Ti₂Ru₃PtAl₂ (No. 123); PET-OMAD-S (machine-learned potential) (remark: without LO-TO splitting); highest-frequency Γ mode without LO–TO splitting 403 1/cm
LaZnGe (No. 74); DFT-PBEsol (remark: without LO-TO splitting); highest-frequency Γ mode without LO–TO splitting 242 1/cm
Ti4Ru4C3N (I4mm); DFT (r2SCAN) (remark: without LO-TO splitting); highest-frequency Γ mode without LO–TO splitting 689 1/cm
BaSrSn₂S₄ (No. 10); DFT (r2SCAN) (remark: without LO-TO splitting); highest-frequency Γ mode without LO–TO splitting 243 1/cm